Simulation summary

AlSnSbO6 in P-31c, Nb on Sn's site by r²SCAN with HSE06 band edges (remark: further charges may be stable) => donor level (0/+) above E_v 3.18 eV, donor level (0/+) below E_c 0.38 eV
gallium arsenide, point defect Fᵢ by hybrid DFT (HSE06) => transition level (-/+) above E_v 0.16 eV, transition level (-/+) below E_c 1.19 eV
beta-potassium borohydride, point defect Bᵢ by r²SCAN with HSE06 band edges (remark: further charges may be stable) => transition level (+/3+) above E_v 1.12 eV, transition level (+/3+) below E_c 6.28 eV, donor level (0/+) above E_v 4.04 eV, donor level (0/+) below E_c 3.36 eV, acceptor level (-/0) above E_v 4.84 eV, acceptor level (-/0) below E_c 2.56 eV
MgB₉N in R-3m, rhombohedral, point defect V(Mg) by hybrid DFT (HSE06) (remark: further charges may be stable) => double acceptor level (2-/-) above E_v 0.89 eV, double acceptor level (2-/-) below E_c 1.48 eV
Mg₃WO₆ in R-3, rhombohedral, point defect V(W), site 3b at 0 0 0.5 by r²SCAN with HSE06 band edges => transition level (3+/4+) above E_v 1.07 eV
Ba₃Sr₃Sb₂N₂ in P6₃/mmc, hexagonal, point defect Mn(Sr) by r²SCAN+rVV10 with HSE06 band edges (remark: further charges may be stable) => double donor level (+/2+) above E_v 0.13 eV, double donor level (+/2+) below E_c 1.21 eV, donor level (0/+) above E_v 0.21 eV
amorphous HfSiO4, Cr on Hf's site, mean over sites by hybrid DFT (HSE06) (remark: this method failed its lab check; a learned potential made the glass) => donor level (0/+) above E_v 1.12 eV, donor level (0/+) below E_c 4.82 eV, acceptor level (-/0) above E_v 2.41 eV, acceptor level (-/0) below E_c 3.53 eV, double acceptor level (2-/-) above E_v 4.62 eV, double acceptor level (2-/-) below E_c 1.32 eV
α-quartz germanium dioxide in P3₁21, trigonal, V(O)–V(O) complex by hybrid DFT (HSE06) (remark: v_O–v_O(+2) may not be converged) => transition level (0/2+) above E_v 2.75 eV, transition level (0/2+) below E_c 2.80 eV